First-principles data

HSE06 ΔSCF on r2SCAN+rVV10 geometries run on a-InGaZnO₄ with OH coverage of 6.9 nm⁻², surface Ga atom (bonded to 3 O, and to Br of the adsorbate; 1.1 Å below the adsorbate-free surface's top heavy atom) beside reacted HBr (split into Br (on Ga) and H (on O)), coverage = 0.86/nm2 (remark: its lab check passed, but had no case like this; one small patch, and a learned potential made the glass; the surface is metastable, as it has a lower form; other products may be lower) finished: core-level Ga 2p3/2 binding-energy shift (relative to the substrate's own line) = 0.74 eV